Simulation summary

Q: What does r2SCAN meta-GGA give for beta1-K2UF6?
A: The largest spin moment on one atom is 1.699 μB.

Task: estimate the HSE06 hybrid DFT result for neutral hydrogen at an interstitial site in YRuP (P-62m) (27 atoms per supercell, pure elements as reference) (remark: doubtful: it includes the strain energy of another functional's geometry).
Answer: defect formation energy 0.26 eV

Task: estimate the HSE06 hybrid DFT result for the (100) MgAc2O4 surface (I4/mmm) (film thickness 3.9 Å).
Answer: ionization energy 4.91 eV

Task: estimate the r2SCAN meta-GGA result for the (010) Al2MnWO8 surface (Cmmm) (film thickness 9.7 Å).
Answer: surface energy 0.48 J/m2

Q: What does mBEEF give for tungsten at the niobium position in ZrTaNb2 (P4/mmm) (12.5% W doping)?
A: The density of states within about 0.4 eV of the Fermi level is 1.437 states/eV per atom.

Task: estimate the r2SCAN+SOC result for titanium at the aluminum position (site 1 of 2) in D022 TaAl3 (I4/mmm) (3.7% Ti doping).
Answer: density of states within about 0.4 eV of the Fermi level 0.219 states/eV per atom

Q: What does HSE06 hybrid DFT give for the neutral platinum vacancy (next to 3 Ag and 9 Pt) in Pt4Ag (R-3m) (35-atom supercell)?
A: The density of states within about 0.4 eV of the Fermi level is 0.840 states/eV per atom.

Task: estimate the HSEsol result for the (110) Ga4SiO8 surface (C2/m) (film thickness 8.5 Å).
Answer: ionization energy 8.51 eV

Task: estimate the r2SCAN+D4 result for ordered Cs0.75Rb0.25BrF (Amm2).
Answer: volume 29.6 Å³/atom

Task: estimate the DFT (PBEsol) result for InAl4N2P3 (R3m).
Answer: elastic constant C44 39.44 GPa, Poisson's ratio (Hill average) 0.308, Vickers hardness (empirical estimate) 6.826 GPa, longitudinal speed of sound in a polycrystal 7.002 km/s, transverse speed of sound in a polycrystal 3.687 km/s and elastic Debye temperature 475.9 K

Q: What does optB88-vdW give for the (100) surface of Ba3AuAg3 (C2/m) (11.2 Å film)?
A: The density of states within about 0.2 eV of the Fermi level is 0.607 states/eV per atom.

Q: What does DFT (PBEsol) give for K2FeRuS6 (R3m)?
A: The transverse speed of sound in a polycrystal is 2.155 km/s and the elastic Debye temperature is 257.9 K.

Q: What does BEEF-vdW give for the (110) surface of In3Se2S2 (C2/m) (7.4 Å film)?
A: The work function is 5.24 eV.

Task: estimate the GAM result for CdSnSb2 (I-42d).
Answer: volume 38.3 Å³/atom

Task: estimate the DFT (PBEsol) result for a thin film exposing the (001) face of Ta10Nb (film thickness ~7 Å, {510}-oriented with respect to the parent cubic axes, V in place of the outermost Ta).
Answer: density of states within about 0.2 eV of the Fermi level 1.118 states/eV per atom

Q: What does HSE06 hybrid DFT give for the (101) Ti2Ni surface (I4/mmm) (film thickness 14.2 Å)?
A: The work function is 3.13 eV.

Task: estimate the r2SCAN+rVV10 result for tungsten at the iron position in L10 NiFe (1-in-16 replacement).
Answer: substitution energy 0.86 eV

Q: What does HSE06 hybrid DFT give for the (001) CrPd4 surface (I4/m) (film thickness 3.9 Å) (remark: not the ground state; doubtful: it includes the strain energy of another functional's geometry)?
A: The surface energy is 1.45 J/m2.

Q: What does PET-OMAD-S+D3(BJ) (machine-learned potential) give for a two-dimensional crystal of InGaSe3 (P2_1/m) (N = 3 layers)?
A: The cleavage energy is 0.18 J/m2.

Task: estimate the r2SCAN+rVV10 result for copper at the germanium position in Ba2Ga3Al4Ge (P-4m2) (1-in-4 replacement).
Answer: substitution energy 0.42 eV

Q: What does r2SCAN meta-GGA give for the neutral gold vacancy in Rb2KAu3Bi2 (R-3m) (32 atoms per supercell, pure elements as reference) (remark: doubtful)?
A: The defect formation energy is 0.70 eV.

Q: What does vdW-DF3-opt1 give for the (10-11) SrAl2Ge2O8 surface (P-3) (film thickness 11.9 Å)?
A: The ionization energy is 6.21 eV.

Task: estimate the RS-DDH result for NaAgC2 (P4/mmm).
Answer: theoretical widest gap near the Fermi level 2.545 eV and theoretical gap between filled and empty levels 2.545 eV

Q: What does r2SCAN+D3(BJ)-ATM give for CdHfF6 (Fm-3m)?
A: The volume is 18.7 Å³/atom.

Q: What does DFT (PBEsol) give for Cr2Co5Ni (I4/mmm) (remark: doubtful)?
A: The bulk modulus is 230 GPa.

Task: estimate the DFT (PBEsol) result for the neutral nitrogen vacancy (4-fold site) in SrHf2N3 (Immm) (30 atoms per supercell, pure elements as reference).
Answer: defect formation energy 3.98 eV

Task: estimate the PET-MAD-S 1.6 (machine-learned potential) result for the neutral indium vacancy (site 2 of 2) in Au2In2BiSb (P-4m2) (24 atoms per supercell, pure elements as reference).
Answer: defect formation energy 0.86 eV

Task: estimate the r2SCAN meta-GGA result for the neutral antimony vacancy in a sheet of SbAsO3 (30-atom supercell).
Answer: net spin moment of the cell 1 μB and largest spin moment on one atom 0.232 μB

Q: What does DFT (PBEsol) give for the (010) Rh2AgZn3 surface (Cmmm) (film thickness 19.0 Å)?
A: The density of states within about 0.2 eV of the Fermi level is 0.253 states/eV per atom.

Task: estimate the N12 result for Rb2AsOF5 (I4mm).
Answer: mean electronic relative permittivity 1.970, long-wavelength refractive index (mean over directions) 1.404 and birefringence (extraordinary less ordinary index) 0.016

Task: estimate the DFT (PBEsol) result for Nb3MoN4 (Amm2).
Answer: density of states within about 0.4 eV of the Fermi level 0.292 states/eV per atom

Task: estimate the DFT (PBEsol) result for As substituting for P in LaPd4P2 (P42/mnm) (1 in 8).
Answer: substitution energy 0.37 eV